Calculated properties

Compound; Symmetry; Case; Functional; Remark; ΔEf [eV]
Pt3Pd3Ge2Si; P3, no. 143; neutral Si on the Ge site (SiGe) (3-fold site), 27-atom cell, from the pure elements; r2SCAN; doubtful: it includes the strain energy of another functional's geometry; -0.61
Ba2Au3Si; Pmm2, no. 25; neutral Ba vacancy (VBa) (next to 8 Au and 4 Si), 24-atom cell, from the pure elements; PBEsol; -; 3.34
Mg2WRh3; P4/mmm; neutral O interstitial, 24-atom cell, from the pure elements; r²SCAN+rVV10; doubtful: it includes the strain energy of another functional's geometry; -2.44
Sn2Ge13Si; Cm, no. 8; neutral Ge vacancy (VGe) (site 11 of 13), 32-atom cell, from the pure elements; r2SCAN; -; 1.84
NbWMoCo5; Amm2, no. 38; neutral W vacancy (VW), 32-atom cell, from the pure elements; HSE06; doubtful: it includes the strain energy of another functional's geometry; -0.33
InGaAl2N4; Amm2, no. 38; neutral In vacancy (VIn), 32-atom cell, from the pure elements; HSE06; doubtful: it includes the strain energy of another functional's geometry; 5.89
Sc3InAl3N7; Cm, no. 8; neutral O at an interstitial site (O_i), 42-atom cell, from the pure elements; PBEsol; -; 0.06
PtCuAl; P-3m1; neutral Cu vacancy (site 2 of 2), 36-atom cell, from the pure elements; PET-OMat-S (machine-learned potential); -; 0.20
Sr2PbO4-type cadmium stannate; -; neutral Sn self-interstitial (Sn_i), 28-atom cell, from the pure elements; MACE-MPA-0 (machine-learned potential); -; 4.02
Pd5Sn; R32, no. 155; neutral Sn vacancy (VSn), 24-atom cell, Sn-rich; r2SCAN; -; 3.51
IrCo3Al4; P4/mmm; neutral Co-on-Ir antisite, 32-atom cell, from the pure elements; LDA; doubtful: it includes the strain energy of another functional's geometry; 0.71
TaW4S9Te; R3m, no. 160; neutral W vacancy (VW) (site 1 of 4), 45-atom cell, from the pure elements; rVV10; -; 4.84